Simulation summary

PBEsol on HSE06 geometries predicts that C on O's site in monoclinic ZrO2 in P21/c (charge +2, spin 1, on the O site with 3 Zr at a mean 2.09 Å, about C1 symmetry, nucleus: Zr with 6 O at 2.03 to 2.32 Å and 1 C at 2.44 Å, 2.44 Å from the atom with the most spin) (remark: this charge is never the stable one; the ground state is unsure; the isotropic part lacks core polarization) has a ⁹¹Zr dipolar hyperfine term T (A∥ = a_iso + 2T) of -5.43 MHz.